DFT results

compound & space group & method & formation enthalpy [eV atom⁻¹] \\
\hline
CaPdBN & No. 129 & r2SCAN & -1.04 \\
FeTi3Te6 & No. 162 & r2SCAN & -0.68 \\
HgZnI4 & No. 50 & vdW-DF-cx & -0.39 \\
YZnSbTe & R3m & r2SCAN+rVV10 & -0.92 \\
CsTaSeF4 & No. 40 & r2SCAN+rVV10 & -2.90 \\
Ta3W2Ir & No. 164 & r2SCAN & -0.31 \\
RbGeI3 & R3c & r2SCAN+rVV10 & -0.86 \\
Ni3Al2Si4 & P-3m1 & r2SCAN & -0.49 \\
Ba3Cd & No. 63 & r2SCAN & -0.18 \\
Li2BaZn2 & R-3m & r2SCAN & -0.13 \\
TbPb2Bi & No. 123 & r2SCAN+rVV10 & -0.41 \\
CsAu(OH)2 & P1 & r2SCAN & -1.01 \\